Simulation summary

With r2SCAN, we obtain for a Ga atom (bonded to 4 O; 2.89 Å from the defect) at an O vacancy (charge 0; the missing O was bonded to 2 Ga and 1 Zn; nearest metals In at 2.1 Å, Zn at 2.1 Å, Ga at 2.2 Å, Ga at 2.9 Å and In at 3.2 Å) in InGaZnO4 in the amorphous state (remark: such values missed their lab check; a learned potential made the glass) a gallium-71 quadrupolar coupling C_Q of 17.6 MHz and an EFG asymmetry parameter η of 0.80.